We ran r2SCAN+rVV10 on orthorhombic CsCmSiS<sub>4</sub> (space group Pnma) and found that its M<sub>tot</sub> is 0.00 μB per formula unit.